Simulation summary

We ran PET-OMat-S (machine-learned potential) on Mg2OsH6 in Fm-3m (+3% biaxial strain in (111), no Poisson relaxation) and found that its total energy per atom referenced to zero strain is 7.782 meV per atom and its mean in-plane stress (negative in compression) is 4.471 GPa.
When PtPdCo2Si4 in Pm (under uniaxial strain of -3% in the [010] direction, other dimensions fixed) is calculated with PBEsol (remark: doubtful: it includes the strain energy of another functional's geometry), the total energy per atom referenced to zero strain is -5.517 meV per atom.
When GeSi2O6 in C222 (+2.25% isotropic strain within the (001) plane) is calculated with MACE-MPA-0+D3(BJ) (machine-learned potential), the total energy per atom referenced to zero strain is 5.481 meV per atom and the mean in-plane stress (negative in compression) is 2.667 GPa.
When InGa2Al3N6 in Cm (-1.5% uniaxial strain along [100]) is calculated with MACE-MPA-0 (machine-learned potential), the total energy per atom referenced to zero strain is 2.213 meV per atom and the uniaxial stress (tension positive) is -3.963 GPa.